Computed values

| compound | space group | system | theory | remark | result |
|---|---|---|---|---|---|
| NaFeSe2O8 | C2/m | F substituting for O (site 3 of 3), 1 in 24 | HSE06 | - | calculated largest gap near EF 1.982 eV; calculated HOMO-LUMO gap 0.269 eV; net spin magnetic moment per cell 14 Bohr magnetons; highest spin moment of any atom 4.170 Bohr magnetons |
| Mg2CuGaS4 | No. 121 | platinum-for-copper substitution, 1 of 5 replaced | HISS | doubtful | calculated largest gap near EF 2.331 eV |
| Bi3Sb3Se2Te7 | No. 1 | - | r2SCANh | - | calculated largest gap near EF 0.900 eV; calculated HOMO-LUMO gap 0.900 eV |
| In2Ga2Al3Sb7 | No. 1 | - | r2SCAN50 | - | calculated largest gap near EF 3.167 eV; calculated HOMO-LUMO gap 3.167 eV |
| Nb3S5 | No. 1 | - | r2SCAN0 | doubtful | calculated largest gap near EF 0.622 eV; calculated HOMO-LUMO gap 0.622 eV |
| ordered In0.25Ga0.25Al0.5Sb | No. 82 | - | HSE12s | doubtful: the step to a band edge, which was taken from another method's bands, may not hold here | calculated largest gap near EF 1.302 eV; calculated HOMO-LUMO gap 1.302 eV |
| NaZnSO4F | No. 15 | neutral sodium-site vacancy, 32-atom supercell | PBEsol | - | calculated largest gap near EF 4.551 eV; calculated HOMO-LUMO gap 0.000 eV |
| Cu2ZnSiSSe3 | P1 | neutral Se vacancy (site 1 of 2), 40-atom cell | evGW0@r2SCAN | doubtful | calculated largest gap near EF 0.960 eV |
| Al7As5Sb2 | No. 119 | neutral oxygen at an interstitial site, 28-atom supercell | PBEsol+D3 | - | calculated largest gap near EF 0.601 eV; calculated HOMO-LUMO gap 0.601 eV |
| Y3Sc2InN6 | No. 164 | - | HSE06 | - | calculated largest gap near EF 1.405 eV; calculated HOMO-LUMO gap 1.405 eV |
| SbS2 | - | Bi substituting for S (next to 1 Sb) in a sheet, 1 in 20 | BLYP+D3 | doubtful: the cells may differ in a second way, such as a distortion that only some of them made, so their differences needn't come from the stated change | calculated largest gap near EF 0.963 eV; calculated HOMO-LUMO gap 0.128 eV |
| CdZn2SeTe2 | No. 21 | - | evGW@r2SCAN | - | calculated largest gap near EF 0.776 eV; calculated HOMO-LUMO gap 0.776 eV |
| Ag2CdGeSe2Te2 | No. 5 | zinc-for-silver substitution, 1 of 8 replaced | HSE06 | - | calculated largest gap near EF 0.519 eV; calculated HOMO-LUMO gap 0.000 eV |
| Ba3CaF8 | I4/mmm | neutral Ba vacancy (site 1 of 2), 24-atom cell | r2SCAN | - | calculated largest gap near EF 7.448 eV; calculated HOMO-LUMO gap 0.000 eV |
| Ga2AlBP4 | No. 156 | neutral gallium-site vacancy (site 1 of 2), 32-atom supercell | HSE06 | doubtful: the moment doesn't fit the electron count, so bands are partly filled on this k-mesh | calculated largest gap near EF 0.292 eV; calculated HOMO-LUMO gap 0.000 eV; net spin magnetic moment per cell 1.5 Bohr magnetons; highest spin moment of any atom 0.364 Bohr magnetons |
| ordered HfS1.5Se0.5 | - | neutral hafnium-site vacancy (next to 3 S and 3 Se) in a sheet, 36-atom supercell | HSE06 | - | calculated largest gap near EF 0.927 eV; highest spin moment of any atom 0.508 Bohr magnetons |